When Ba₃Mg₄Ag₂ (C2/m) is calculated with r2SCAN, the electric field gradient Vzz at Ag is 5.80 ×10²¹ V/m² and the Ag quadrupolar asymmetry parameter ηQ is 0.73.
When Sr₂Mg₆Sn₃ (P-62m) is calculated with r2SCAN, the electric field gradient Vzz at Sr is -0.95 ×10²¹ V/m², the Sr quadrupolar asymmetry parameter ηQ is 0.00, the Sr quadrupolar coupling constant CQ (absolute value) is 7.02 MHz, the highest pure quadrupole resonance frequency of strontium is 1.17 MHz, the electric field gradient Vzz at Sn is -5.99 ×10²¹ V/m² and the Sn quadrupolar asymmetry parameter ηQ is 0.80.
We ran r2SCAN+rVV10 on SnCl₄·3H₂O (P2₁/c) and found that its electric field gradient Vzz at Sn is -8.64 ×10²¹ V/m² and its Sn quadrupolar asymmetry parameter ηQ is 0.26.
When ScZrS₃ (P2₁/m) is calculated with r2SCAN, the electric field gradient Vzz at Sc is -0.86 ×10²¹ V/m², the Sc quadrupolar asymmetry parameter ηQ is 0.08, the Sc quadrupolar coupling constant CQ (absolute value) is 4.58 MHz, the highest pure quadrupole resonance frequency of scandium is 0.981 MHz, the electric field gradient Vzz at Zr is -2.68 ×10²¹ V/m² and the Zr quadrupolar asymmetry parameter ηQ is 0.78.
We ran r2SCAN on KAg₂AsO₄ (I-42m) and found that its electric field gradient Vzz at K is -1.41 ×10²¹ V/m², its K quadrupolar asymmetry parameter ηQ is 0.00, its K quadrupolar coupling constant CQ (absolute value) is 2.06 MHz, its highest pure quadrupole resonance frequency of potassium is 1.03 MHz, its electric field gradient Vzz at Ag is 12.0 ×10²¹ V/m² and its Ag quadrupolar asymmetry parameter ηQ is 0.00.
We ran r2SCAN on Na3Tm2YO6 (C2/m) and found that its electric field gradient Vzz at Y is 7.74 ×10²¹ V/m² and its Y quadrupolar asymmetry parameter ηQ is 0.03.
When Y8Ag2Ga (C2/m) is calculated with r2SCAN, the electric field gradient Vzz at Ag is -10.3 ×10²¹ V/m², the Ag quadrupolar asymmetry parameter ηQ is 0.54, the electric field gradient Vzz at Ga is 1.56 ×10²¹ V/m², the Ga quadrupolar asymmetry parameter ηQ is 0.96, the Ga quadrupolar coupling constant CQ (absolute value) is 6.46 MHz and the highest pure quadrupole resonance frequency of gallium is 3.69 MHz.
We ran r2SCAN on Dy2Cr2C3 (C2/m) and found that its electric field gradient Vzz at Cr is 1.20 ×10²¹ V/m², its Cr quadrupolar asymmetry parameter ηQ is 0.18, its Cr quadrupolar coupling constant CQ (absolute value) is 4.36 MHz and its highest pure quadrupole resonance frequency of chromium is 2.19 MHz.